Computed values

formula & symmetry & case & functional & remark & electron affinity [eV] \\
\hline
(010)-oriented ordered In0.2Al0.8As0.6Sb0.4 surface & Cm & 8.4 Å film & HSE12 & - & 3.88 \\
(100)-oriented HgCd2S2Te surface & I-4m2 & 10.8 Å film & PBEsol & - & 4.55 \\
Rb2LiRhBr6 & P-3m1 & (11-20) surface, 7.3 Å film & r2SCAN & - & 4.11 \\
AuBa2Sb & - & thin film exposing the (110) face, about 12 Å thick (on the ordered crystal's own axes) & sX-LDA & - & 2.67 \\
(001)-oriented GaYF6 surface & Fm-3m & 12.2 Å film & HISS & - & 2.59 \\
ordered Sn0.8Ge0.2Se2 & C2/m & two-dimensional structure, 2 layers & HSE06+D3 & - & 5.27 \\
(11-20)-oriented Pd2TeSe6 surface & P-31m & 10.1 Å film & r2SCAN & - & 4.97 \\
MgCdZn4O6 & - & (100) film, about 13 Å thick ({001} on the underlying tetragonal axes), with Sn for the outermost Zn & PBEsol & - & 3.98 \\
ordered BiSbSe1.5Te1.5 & - & neutral Sb on the Te site (3-fold site) in a sheet, 20-atom cell & HSE06 & doubtful & 5.07 \\
(010)-oriented ordered Hg0.6Zn0.4Te surface & Imm2 & 11.2 Å film & HSE06 & - & 3.91 \\
BiSb2GaSe6 & - & two-dimensional structure & HSEsol & doubtful & 4.72 \\
Co4SrGe6 & - & thin film exposing the (001) face, about 8 Å thick (on the ordered crystal's own axes) & PBEsol & - & 4.32 \\
PtTeSe4 & - & two-dimensional structure & HSE06 & - & 4.30 \\
BaMgS2 & Pmmn & (001) surface, 9.4 Å film & mBEEF & - & 1.79 \\
TeAsCl & - & two-dimensional structure & HSE06 & doubtful & 5.03 \\
BaLaS2F & P4/nmm & (100) surface, 6.3 Å film & r²SCAN+SOC & - & 3.47 \\